cadmium selenide(100) surface [F4̄3m, No. 216], 18.4 Å slab model cleaved between layers separated by 1.53 Å to expose selenium and cadmium on opposite faces, atomic positions optimized in the 1×1 cell by r2SCAN meta-GGA (remark: may depend on the slab's thickness) => workfunction (on the side cut with Se outermost) 6.5 eV, workfunction (on the side cut with Cd outermost) 3.8 eV
ruthenium [P6₃/mmc, No. 194], decohesion at a (0001) layer of yttrium atoms substituting for ruthenium, 1 Y per 4 primitive in-plane unit cells (planar density 3.95 × 10¹⁴ cm⁻²), electrically neutral cell, cleaved between layers initially 2.13 Å apart, Y on the relaxed fracture surface by r2SCAN meta-GGA => workfunction (of the face with Y) 3.1 eV
hafnium disilicide(100) surface [Cmcm, No. 63], C49 structure, axes c < a < b, 16.5 Å slab, relaxed in the 1×1 cell, a cut that shares one atomic plane's atoms between the two sides, with 1 Hf and 1 Si per cell outermost on one side and 1 Hf and 3 Si per cell on the other by r2SCAN meta-GGA (remark: r2SCAN probably overstates the clean faces' magnetism) => workfunction (on the side cut with 1 Hf and 1 Si per cell outermost) 4.6 eV, workfunction (on the side cut with 1 Hf and 3 Si per cell outermost) 4.2 eV
rhodium [Fm3̄m, No. 225], decohesion at a (111) layer of zirconium atoms substituting for rhodium, 1 Zr per 4 primitive in-plane unit cells (planar density 4.0 × 10¹⁴ cm⁻²), electrically neutral cell, cleaved between layers initially 2.19 Å apart, Zr on the relaxed fracture surface by r2SCAN meta-GGA (remark: r2SCAN probably overstates the clean faces' magnetism) => workfunction (of the face with Zr) 4.6 eV
iridium [Fm3̄m, No. 225], 2D triangular Ir_10 cluster adsorbed on the (111) facet, 6×6 cell, unreconstructed, 1 ML high in bulk stacking, all edges B steps (triangular microfacets) by DFT (PBEsol) => workfunction 5.1 eV